Simulation summary

ZrVO4 [P21/c] by r²SCAN+U (remark: has imaginary modes) -> most imaginary phonon frequency -212 cm-1, highest phonon frequency 798 cm-1
hafnium niobium oxide HfNb3O6 [R-3, #148], holes by HSE06 + spin-orbit coupling -> Seebeck coefficient at 900 K (doping 1e+18 per cm³) 746 μV/K, Seebeck coefficient at 900 K (doping 1e+19 per cm³) 548 μV/K, Seebeck coefficient at 900 K (doping 1e+20 per cm³) 349 μV/K, Seebeck coefficient at 900 K (doping 1e+21 per cm³) 152 μV/K
CuInZrSe2S [Cmcm, #63], electrons by HSE06 + spin-orbit coupling -> Seebeck coefficient at 300 K (doping 1e+18 per cm³) -525 μV/K, Seebeck coefficient at 300 K (doping 1e+19 per cm³) -337 μV/K, Seebeck coefficient at 300 K (doping 1e+20 per cm³) -189 μV/K, Seebeck coefficient at 300 K (doping 1e+21 per cm³) -44 μV/K
calcium nickel arsenide CaNi2As2 [I4/mmm, #139], Ni 2p core level, reference: NiAl, in space group 221 by r2SCAN meta-GGA -> binding energy from the Fermi level 852.44 eV, binding energy shift -0.36 eV, initial state part of the shift -0.26 eV, screening part of the shift -0.11 eV